Formula  Space group  System  Theory  Remark  Result
Mo4Se3S5  Cm  -2.4% biaxial strain in the (100) plane  r2SCAN+D3(BJ)  -  unit cell dimension a 26.06 angstrom; unit-cell parameter b 3.140 angstrom; unit-cell parameter c 5.432 angstrom; crystal density 5.955 g/cm³; mean distance to the closest neighbouring atom 2.413 angstrom; shortest Mo–neighbor distance in the first coordination shell 2.376 angstrom
WMoN2  #44  under uniaxial strain of +2.4% in the [010] direction, other dimensions fixed  GGA-PBEsol  -  near-Fermi-level density of states (DOS, window half-width ≈ 0.4 eV) 0.568 states/eV per atom
GaSe  -  nanosheet  r2SCAN+SOC  -  electron affinity (EA) 3.60 eV
Mg3ZnS4  #65  P = 6 GPa  PET-OMat-S (machine-learned potential)  -  cell volume per atom 16.4 A^3/atom
GeSi2O6  C2  -3% uniaxial strain along [100]  GGA-PBE  doubtful  hole conductivity effective mass (directional harmonic mean) 4.359 mₑ
ZnGeSi2P4  #82  -  GGA-PBEsol  -  cell volume per atom 19.1 A^3/atom
LaPd2P2  #139  -  AM05  -  cell volume per atom 17.2 A^3/atom
ZrSi4C5  I-4  -  GGA-PBEsol  -  hole conductivity effective mass (directional harmonic mean) 1.288 mₑ; Hill shear modulus 98.52 GPa; Young's modulus (Voigt–Reuss–Hill average) 253.9 GPa; elastic constant C11 306.5 GPa; elastic constant C12 134.6 GPa
HfTa3C2P2  #156  -  GGA-PBE  -  E_form -0.52 eV atom⁻¹
tetragonal perovskite LaLiTi2O6  -  -  GGA-PBE  doubtful  hole conductivity effective mass (directional harmonic mean) 1.253 mₑ
GaAl3N4  P-43m  -  GGA-PBE  -  cell volume per atom 10.9 A^3/atom
TiNi4As2  #136  under uniaxial strain of -1.5% in the [110] direction  GGA-PBEsol  -  unit cell dimension a 6.827 angstrom; unit-cell parameter c 3.738 angstrom; crystal density 8.245 g/cm³; mean distance to the closest neighbouring atom 2.358 angstrom; shortest Ni–neighbor distance in the first coordination shell 2.289 angstrom; maximum distance from Ni to its first-shell neighbors 2.560 angstrom